Calculated properties

## HfTi3O8 (hafnium titanium oxide) (#8), (001) biaxial strain, ε∥ = -2.25%, ε⊥ = 0
DFT (PBE) results
mean electron mass: 0.68 electron masses

## InGaAl2O6 (indium gallium aluminum oxide) (#146), uniaxially strained by +3% along [11-20]
r2SCAN meta-GGA results
mean electron mass: 0.31 electron masses

## Zn3SeTe2 (#156), (0001)-plane biaxial strain: +1%
DFT (PBEsol) results
mean electron mass: 0.09 electron masses

## GaAlSb2 (gallium aluminum antimonide) (#8)
DFT-LDA results
mean electron mass: 0.07 electron masses

## Mg2GeSiN4 (#7), ε = +1.5% along [010], all other strain components zero
DFT (PBE) results
mean electron mass: 0.29 electron masses

## h-boron nitride (#194)
non-SCC DFTB+LJ (tight binding) results
mean electron mass: 0.57 electron masses

## α-silicon nitride (#159), (0001)-plane biaxial strain: +1.5%
DFT (PBE) results
mean electron mass: 0.74 electron masses
experiment: Si3N4 (amorphous): electron mass 0.5 m_e (film, approximate value)

## Ga3AlP3As (Cm)
GLLB-SC results
remark: doubtful
mean electron mass: 0.33 electron masses

## Ca3P2 (calcium phosphide) (#164), uniaxially strained by -1% along [11-20]
GLLB-SC results
mean electron mass: 0.66 electron masses

## ZrSiO4 (zirconium silicate) (#216)
DFT-LDA results
mean electron mass: 0.63 electron masses

## CsKTeCl6 (F-43m), +4.5% biaxial strain in the (111) plane
vdW-DF-C09 results
mean electron mass: 0.56 electron masses

## Ga3Al2Sb5 (R3m)
r2SCAN meta-GGA results
mean electron mass: 0.06 electron masses

## MnCr2O4 (manganese chromite) (#109)
DFT (PBE) results
mean electron mass: 1.13 electron masses

## In3AlN4 (indium aluminum nitride) (#7)
DFT (PBEsol) results
mean electron mass: 0.07 electron masses

## Rb4Pd3Ni3S8 (rubidium palladium nickel sulfide) (#5), (001) biaxial strain, ε∥ = +2%, ε⊥ = 0
DFT (PBE) results
remark: doubtful
mean electron mass: 1.09 electron masses

## paraelectric lithium niobate (#167), at a pressure of 8 GPa
GLLB-SC results
mean electron mass: 0.81 electron masses